First-principles data

CuAgCdGeSe2Te2 (P1); GGA-PBEsol; energy of mixing from Ag2CdGeSe2Te2 and Cu2CdGeSe2Te2 in the C2 structure -0.837 meV/atom